With PBEsol, we obtain for Y3AsTe2 in P-3m1 ((0001)-plane biaxial strain: +1.5%) a lowest ω_opt(Γ) (< 0 if imaginary) of 84.83 cm^-1.
With r²SCANh, we obtain for Ag2CdGeS2Se2 in Fmm2 an average volume per atom of 24.6 Å³/atom.
Calculations on Mg3HgSe4 in P-43m with PET-OMAD-S (machine-learned potential) (remark: without LO-TO splitting) yield a highest optical phonon frequency at Γ of 287 cm^-1.
With HSE06, we obtain for Ba2Ag2S2Se in C2/m ((001)-plane biaxial strain: -1.5%) a lowest ω_opt(Γ) (< 0 if imaginary) of 47.61 cm^-1.